rhombohedral Sb₂Te₂Se [R3m] was studied in HSE, where its ε_∞ equals 29.4, its refractive index (RI) equals 5.42, its birefringence equals 1.489, its electronic zero-frequency reflectivity R(0) equals 0.474 and its clamped-ion polarisability equals 33.2 Å³ per formula unit.
monoclinic As₂Se₂S [C2/m] was studied in r2SCAN + SOC (remark: The undoped crystal's own electrons and holes change the coefficient by 10 μV/K or more up to 10¹⁸ per cm³ at 600 K and up to 10¹⁹ at 900 K, and the second set's often at heavier doping and lower temperature too. Those values, of which some even have their sign reversed, hang on the gap, and on giving electrons and holes the same relaxation time. r2SCAN usually makes a gap too narrow. HSE06 gives these bands a gap of 1.08 eV), where its n_i(600 K) equals 4.4e+16 cm^-3 and its n_i(900 K) equals 1.2e+18 cm^-3.
Within r2SCAN + SOC, mobile electrons in triclinic RbNbO₃ (remark: The electrons are so heavy that they may hop rather than move in bands, which the calculation assumes) is found to have an absolute Seebeck coefficient S(T = 300 K) at doping level N = 1e+18 cm⁻³ of -690 uV/K, an absolute Seebeck coefficient S(T = 300 K) at doping level N = 1e+19 cm⁻³ of -492 uV/K, an absolute Seebeck coefficient S(T = 300 K) at doping level N = 1e+20 cm⁻³ of -296 uV/K and an absolute Seebeck coefficient S(T = 300 K) at doping level N = 1e+21 cm⁻³ of -110 uV/K.
Within r²SCAN, MgAs2O6 [P-31m] is found to have an ε_∞ of 3.45, a vibrational part of the static dielectric constant of 6.44, a refractive index (RI) of 1.86, a birefringence of 0.205, an electronic zero-frequency reflectivity R(0) of 0.090 and a clamped-ion polarisability of 9.62 Å³ per formula unit.
CuAlBr4 [P-42c] was studied in r2SCAN+rVV10 and r2SCAN, where its maximum e_33 over all directions equals 0.11 C m⁻², its highest longitudinal piezoelectric charge constant d equals 4.3 pC/N, its maximum shear piezoelectric charge constant equals 11.7 pC/N, its abs(d_h) equals 0.0 pC/N, its maximum g_33 over all directions equals 98.5 mV m/N and its maximum thickness-mode electromechanical coupling coefficient k_t² equals 0.7 %.
Within r2SCAN+rVV10, monoclinic CdZnTe₂ [Cm] is found to have an average on-site harmonic force constant for cadmium of 81 N/m, an average on-site harmonic force constant for zinc of 82 N/m and an average on-site harmonic force constant for tellurium of 115 N/m.
MgCdSn2As4 [I-4] was studied in r2SCAN+rVV10 and r2SCAN, where its wavenumber ν̃ of the most intense IR line equals 286 cm^-1, its infrared intensity I_IR of the strongest IR-active phonon equals 557 km/mol, its total intensity of the IR-active modes equals 1645 km/mol and its highest polar longitudinal optical phonon frequency equals 299 cm^-1.
tetragonal BaZrN₂ [P4/nmm] was studied in r²SCAN, where its maximum phonon frequency equals 746 cm^-1, its maximum ω_LO(Γ) equals 746 cm^-1, its ⟨ω_ph⟩ equals 289 cm^-1, its first-moment Debye temperature equals 555 K, its largest frequency gap in the phonon band structure equals 0 cm^-1 and its zero-point energy equals 53.8 meV/atom.